AlB₂N₃ [Cmc2₁], under 12 GPa pressure by DFT (r2SCAN) -> longest B–X distance (X = first-shell neighbor) 1.617 Å, volume change -3.748 %